Computed values

gas-phase reaction Al(nPr)Cl2 → AlHCl2 + propene by r²SCAN-D4//PBE0-D3(BJ) (remark: not checked against measurements) => reaction enthalpy at 298 K 125.0 kJ/mol
one Ta atom on free-standing monolayer 1T-HfS2 with one S vacancy in the upper face by rev-vdW-DF2 on r²SCAN+rVV10 geometries (remark: the same calculation in r2SCAN+rVV10 missed its lab check) => binding energy (at its deepest site, against the free atom, positive if bound) 5.95 eV, energy relative to the free atom (at the transition state for passing through) -3.51 eV, energy relative to an adatom on the pristine sheet (at its deepest site) -0.44 eV, energy relative to an adatom on the pristine sheet (at the transition state for passing through) 2.00 eV
B replacing Si at the coincidence-lattice interface between Si-terminated CoSi2(111) and N-terminated TaN(0001) in the WC structure, most stable site, one solute atom per 0.86 nm², matched at 7:12 surface cells, rotated by 10.9°, TaN strained by -2.2% and -2.2% by r2SCAN (remark: an idealized interface, with no sites tried inside the TaN; a lower structure may exist; the clean interface may be only metastable) => shortest B-N distance from the solute 1.43 Å, Bader charge of the B solute 0.63 e, Voronoi volume of the B solute 9.6 Å³
auricupride (Cu3Au) by RPBE => lattice constant a 3.822 Å; vs measured: a = 3.75 Å (L1_2)
SiH2Cl2 surface species on a CoSi2(111) slab with silicon termination by detailed balance with unit sticking on optB88-vdW//rev-vdW-DF2 (remark: the same calculation in rev-vdW-DF2 missed its lab check on binding energies) => log10 of the desorption rate constant in s⁻¹ (200 °C) 11.6, log10 of the desorption rate constant in s⁻¹ (300 °C) 12.2, log10 of the desorption rate constant in s⁻¹ (400 °C) 12.6
the reaction Al(CH3)Cl2* → AlCl2* + CH3* on Al-terminated RuAl(100) by optB88-vdW//rev-vdW-DF2 (remark: this method puts whole depositions too far uphill) => reaction energy (each species adsorbed separately) 0.71 eV
TiAl3 [I4/mmm], Cl trapped at a vacancy of Al, the lowest of the inequivalent Al sites, Cl next to 4 Ti and 8 Al, including the vacancy's formation, Cl taken from Cl2 gas, removed Al referred to the pure element by r2SCAN (remark: not checked against measurements) => solution energy (without zero-point energy) 1.30 eV, solution energy (with zero-point energy) 1.33 eV
ZnF2(110), reaction Zn* + 2 F* + Ga(NMe2)3(g) → Zn vacancy + ZnF(NMe2)(g) + GaF(NMe2)2(g) at a top Zn atom (originally bonded to 5 F), 1.65 nm² cell by ωB97M-V//r²SCAN+rVV10 (remark: r2SCAN+rVV10 missed its lab check on which materials etch) => overall reaction energy per atom removed 3.74 eV
CdI2-type hafnium(IV) sulfide, Cu interstitial, in the growth that favours it most, with chemical potentials relative to the elements of 0 eV for Cu by r²SCAN+rVV10 with HSE06 band edges + a hydrogenic model with r²SCAN's band mass (remark: a lower state may be missing; not checked against measurements) => formation energy with Fermi level at valence band top (charge 0) 0.65 eV
CsCl-type ScAg by r²SCAN + Boltzmann transport with electron-phonon scattering (remark: this method missed its lab check) => phonon-limited resistivity at 295 K 19.1 μΩ cm, electron mean free path at 295 K, as ρλ over the phonon-limited resistivity 5.15 nm
wurtzite aluminium nitride, native N interstitial, charge +1, spin 1, about Cs symmetry, nucleus: Al with 4 N at 1.87 to 1.90 Å, 4.46 Å from the atom with the most spin, mean of 2 alike by HSE06 => quadrupole coupling eQVzz/h of ²⁷Al -2.79 MHz, field-gradient asymmetry η 0.65, net spin on the atom (in its Voronoi cell) 0.003 electrons, net s spin on the atom (in its PAW sphere) 0.001 electrons, net p spin on the atom (in its PAW sphere) 0.002 electrons, net d spin on the atom (in its PAW sphere) 0.001 electrons
reaction IrO(MeCp)* → IrO* + (MeCp)* on Ir(111) by harmonic transition-state theory on RPBE//rev-vdW-DF2 (remark: the path may rise further; only an estimate, as no saddle converged) => log10 of the forward rate constant in s⁻¹ (200 °C) 7.8, log10 of the forward rate constant in s⁻¹ (300 °C) 8.9, log10 of the forward rate constant in s⁻¹ (400 °C) 9.8, log10 of the backward rate constant in s⁻¹ (300 °C, per site at unit coverages) 3.4
beta-Ga2O3 [C2/m], N on O's site next to interstitial Li, in its lowest form at each charge by HSE06 (remark: not checked against measurements) => relaxation volume (charge 0) 8.8 Å³, slope of the formation energy with tensile biaxial strain in the (001) plane (charge 0) -202 meV/%, slope of the formation energy with tensile strain under uniaxial stress along [100] (charge 0) -121 meV/%
adsorbate-free Mo (110) facet, C atom (bonded to 3 H and C) of intact adsorbed EtCOOH, coverage 0.89 per nm² by PBEsol ΔSCF on r²SCAN+rVV10 geometries (remark: its lab check passed, but had no case like this) => core-level C 1s binding energy (from the Fermi level, calibrated to one measured line) 284.67 eV
the gas-phase dissociative ionization e⁻ + InH(NEtMe) → In(NEtMe) + H⁺ + 2 e⁻ by ωB97M-V//ωB97X-D3(BJ) (remark: not checked against measurements) => thermochemical threshold energy at 0 K 14.55 eV
Y2Au2In [P4/mbm], r2SCAN structure by HSE06 => product ρλ of resistivity and mean free path (constant mean free path, along a) 28.8 ×10⁻¹⁶ Ω m², product ρλ of resistivity and mean free path (constant mean free path, along c) 9.11 ×10⁻¹⁶ Ω m², product ρλ of resistivity and mean free path (constant mean free path, from the conductivity's mean over directions) 16.7 ×10⁻¹⁶ Ω m²
bcc strontium, r2SCAN structure by HSE06 => product ρλ of resistivity and mean free path (constant mean free path) 21.6 ×10⁻¹⁶ Ω m²
bare (0001) face of ruthenium, acetone adsorbed, 1.01 nm² cell, gas at 10 Pa by transition-state theory on optB88-vdW//r²SCAN+rVV10 (remark: not checked against measurements) => log10 of the equilibrium fractional coverage by the intact molecule, ignoring reactions (250 °C) -4.4
t-Hf0.5Zr0.5O2 (space group P42/nmc) with 6.25% Sn on cation sites and 3.12% uncompensated V_O per O site, stress-free, one quasi-random Hf15Zr15Sn2O62 cell by r²SCAN+rVV10 => density 8.188 g/cm³, effective polar phonon frequency 212 cm-1
gaseous B(AsH3)⁻, triplet, in loosely held pieces, anion of: (arsine)boron by ωB97M-V//ωB97X-D3(BJ) (remark: the singlet is spin-contaminated, so the true gap is probably about twice this) => electronic energy of the singlet relative to the triplet 0.45 eV
distorted form of the adsorbate-free c-TaN(100) surface, Si atom (in ClH2Si; bonded to 2 H and Cl, and to Ta of the surface) of reacted SiH2Cl2 (split into ClH2Si (on Ta) and Cl (on Ta)), coverage 0.65 per nm² by r²SCAN on r²SCAN+rVV10 geometries (remark: the thin slab distorts; the surface is metastable, as it has a lower form; other products may be lower) => Bader charge of Si (ground state) 1.56 e, Bader charge of Si (with the core hole, counting its charge) 0.84 e, adsorbate's gain of Bader electrons with the core hole (which overstates the charge transfer) 0.86
Co [P63/mmc], randomly placed interstitial C atoms, 3.1 per 100 lattice sites, begun with parallel moments by PBEsol => density 9.35 g/cm³, volume change from the perfect crystal with as many sites (uncertain by 0.5 points or more) 1.9 %
amorphous InGaZnO4, H atom (of a hydroxyl; nearest O at 0.981 and 2.00 Å; its O has Ga at 1.90 Å (which has 4 O), In at 2.17 Å (5 O)) at interstitial H (charge +1; as a hydroxyl; nearest metals Ga at 2.5 Å, Ga at 2.6 Å, In at 2.6 Å, Ga at 2.9 Å and Zn at 3.1 Å) by r2SCAN (remark: such values missed their lab check, which had only other elements; a learned potential made the glass) => quadrupole coupling C_Q of ²H 0.247 MHz, field-gradient asymmetry η 0.12
Sn at the coincidence interface of Cu(111) with N-terminated WC-type TaN(0001), substituting on the most compressed Cu site, one solute atom per 0.66 nm², matched at 4:3 surface cells, rotated by 30°, TaN strained by -0.6% and -0.6% by r2SCAN (remark: not checked against measurements; an idealized interface, with no sites tried inside the TaN) => segregation energy from a substitutional site in bulk Cu (negative if bound) 0.49 eV